Computed values

We ran DFT-r2SCAN on InTlNi4Hf4Sb2 in I-4 (remark: doubtful) and found that its electron effective mass is 0.51 electron masses.
When C12H6Se6 in C2/c is calculated with r2SCAN+D4, the calculated band gap is 1.11 eV.
We ran WC on Hf2CAs in P63/mmc and found that its density of states within about 0.2 eV of the Fermi level is 0.501 states/eV per atom.
When MnNi2 in P-3m1 is calculated with TM (remark: not the ground state), the magnetic moment is 1.40 μB per atom.
When IrRh2Fe3Pt2 in Fmmm is calculated with PBEsol+DMFT, the largest lasting moment of a d shell in the paramagnet is 2.582 μB and the largest instantaneous moment of a d shell is 2.808 μB.
When V2Zr2C3N in R-3m is calculated with SevenNet-l3i5 (machine-learned potential), the shear modulus (Hill average) is 137.6 GPa, the Young's modulus (Hill average) is 348.5 GPa, the elastic constant C11 is 482.0 GPa, the elastic constant C12 is 171.6 GPa, the elastic constant C13 is 171.7 GPa and the elastic constant C33 is 301.8 GPa.
We ran DFT-r2SCAN on PdRu3Sc4 in Cmmm (remark: doubtful) and found that its energy relative to the P4/mmm order is -11.37 meV/atom.
We ran MACE-MPA-0 (machine-learned potential) on zinc blende TaC and found that its formation energy is -0.09 eV per atom. Experimentally, TaC (Fm-3m) has a formation enthalpy of -142.7 kJ/mol (298.15 K).